* Co4Al3Sn [P4/mmm]: HSE ΔEf -0.19 eV atom⁻¹